Computed values

We ran PET-MAD-S 1.6 (machine-learned potential) on TiSi₂C₃ [#25] and found that its ΔEf is -0.2 eV/atom.

We ran r²SCAN on ZnMgBa [#129] (at the lattice parameters of BaMgAu) and found that its average distance from each atom to its closest neighbor is 3.033 Å and its mean Zn-site bond distance (CN = 4) is 2.847 Å.

When Zr₃N₄ [#227] is calculated with GGA-PBEsol, the computed direct band gap is 0.676 eV. In experiments on Zr3N4 (cubic (c-Zr3N4), I-43d), the band gap is 1.6 eV.

When Ir₄Ru₂CrTi [#123] is calculated with GGA-PBEsol, the ΔEf is -0.4 eV/atom.